First-principles data

[DD-PBE0 on HSE06 geometries] BN (F-43m), C on N's site next to Mg on B's site, charge +1, spin 1/2, about C1 symmetry, nucleus: Mg with 3 N at 1.86 to 1.93 Å and 1 C at 1.92 Å, part of the defect, 1.93 Å from the atom with the most spin (remark: probably depends on the cell's size; the isotropic part lacks core polarization): A_iso(²⁵Mg) = 10.5 MHz, b(²⁵Mg) = (A∥ − a)/2 = -2.21 MHz
[r2SCAN+rVV10] alpha-cristobalite SiO2 (101) surface, single silanol coverage 4.9 /nm², reaction O-Ni(iPr-amd)* + H2 → O-NiH* + HiPr-amd (co-reactant's ligand exchange; following O-H* + Ni(iPr-amd)2 → O-Ni(iPr-amd)* + HiPr-amd; the grafted Ni is bonded to one O and one OH of the surface; iPr-amd = N,N'-diisopropylacetamidinato), 1.63 nm² simulation cell (remark: the reference surface isn't in its lowest form; the reference surface relaxed to a lower form): Ni–H distance for the bond formed in the reaction, in the product = 1.52 Å
[optB88-vdW//rev-vdW-DF2] reaction Ni(EtCp)2(g) + 2 SiH3N(CH3)2(g) → NiSi2(s) + 2 cyclo[C(CHCH3)CHCHCHCH](g) + 2 HN(CH3)2(g) + 3 H2(g) (remark: this method missed its lab check, putting depositions too far uphill): electronic reaction energy ΔEr = 0.86 eV, free energy change of the reaction at 200 °C, 1 bar of each gas = -1.78 eV, free energy change of the reaction at 300 °C, 1 bar of each gas = -2.28 eV, free energy change of the reaction at 400 °C, 1 bar of each gas = -2.78 eV
[ωB97X-D3(BJ)] gaseous Cr(CO)4(SMe2)⁻, doublet, anion of: tetracarbonyl(dimethyl sulfide)chromium: ZPE correction = 3.036 eV
[DD-PBE0 on HSE06 geometries] A-type La2O3, Zn incorporated on the La sublattice, charge 0, spin 1/2, about Cs symmetry, nucleus: La with 7 O at 2.31 to 2.70 Å, 2.7 Å from the atom with the most spin (remark: a lower, rearranged state exists; the isotropic part lacks core polarization): ¹³⁹La Fermi contact hyperfine coupling = -9.36 MHz, axial component T of the ¹³⁹La A-tensor (A∥ = a_iso + 2T) = 25.1 MHz
[HSE06 hybrid DFT] monoclinic HfO2, Li in an interstitial position complexed with Ti incorporated on the Hf sublattice, charge -1, spin 1, about C1 symmetry, nucleus: O with 3 Hf at 2.09 to 2.21 Å and 1 Ti at 2.16 Å, 2.16 Å from the atom with the most spin: isotropic ¹⁷O hyperfine constant A_iso = 1.12 MHz, anisotropic part b of the ¹⁷O hyperfine interaction (A∥ = a_iso + 2b) = -1.62 MHz, ¹⁷O quadrupolar coupling constant CQ = 0.38 MHz, EFG asymmetry parameter η = 0.68, atomic spin population (Voronoi partitioning) = 0.053 electrons, l = 1 component of the spin population in the atom's PAW sphere = 0.008 electrons
[r2SCAN meta-GGA] intermetallic Al3Zr (I4/mmm), Al3Zr-type structure (remark: not checked against measurements): area-normalised bulk conductance in the ballistic limit ([110] direction, 300 K) = 0.430 ×10¹⁵ S/m²
[r2SCAN+rVV10] Pr:ZrO2 in the antipolar Pbca phase, 6.25 cation% Pr, with compensating V_O on 1.56% of O sites, zero stress, one Zr30Pr2O63 special quasirandom structure (SQS): ECN(Pr) = 6.5, mean Pr bond length = 2.361 Å, ECN(Zr) = 6.7, mean Zr bond length = 2.148 Å, ECN(O) = 3.4, mean O bond length = 2.152 Å